Computed values

1. V2MoFe in Fm-3m: GGA-PBEsol DOS within ~0.2 eV of EF 0.547 states/eV per atom, arithmetic mean of the Voigt and Reuss shear moduli 118.3 GPa, isotropic Young's modulus in the Voigt–Reuss–Hill (VRH) scheme 306.5 GPa, elastic modulus C11 477.8 GPa, elastic modulus C12 134.8 GPa, elastic modulus C44 91.97 GPa
2. silver aluminate in P6_3/mmc, hexagonal, point defect Pb_{Ag}, 1/8 substitution: HSE (remark: doubtful: it includes the strain energy of another functional's geometry) substitution energy 0.75 eV
3. ordered Mg0.5Cd0.5S in Pmc2_1, orthorhombic, (110) face, 14.1 Å thick layer: LDA electron affinity 4.34 eV
4. MoO10Rh2W in Pmm2, orthorhombic: HSE (remark: doubtful) net magnetic moment μ 0.18 Bohr magnetons per atom
5. NbNiO4 in C2/m, monoclinic, (100) face, 11.4 Å thick layer: GGA-PBEsol (remark: doubtful) work function Φ 6.07 eV
6. As4CaCo4La in P4/mmm, tetragonal: PET-OMat-S (machine-learned potential) formation energy -0.67 eV per atom
7. RhZn2Al6 in P-62m, (10-10) surface, 18.4 Å film: r²SCAN average nearest-neighbor distance 2.583 Å, height difference between the highest and lowest nuclei in the film 16.84 Å, shortest interatomic contact 2.534 Å
8. AlGeNi in F-43m, cubic, point defect Pd_{Ni}, 1/8 substitution: r²SCAN DOS within ~0.4 eV of EF 0.312 states/eV per atom